chlorine replacing one aluminum atom in the outermost layer of the (110) surface of RhAl terminated by aluminum and rhodium, Cl relaxes off the site; RPBE on rescaled rev-vdW-DF2 geometries (remark: the same calculation in rev-vdW-DF2 missed its lab check on pure metals); ΔE for host + HCl(g) → host with Cl replacing one Al + ½ H<sub>2</sub>(g) + Al(s): 1.66 eV; solute segregation energy (zero at the corresponding site 4.3 Å deep, negative where this site is more stable): -4.74 eV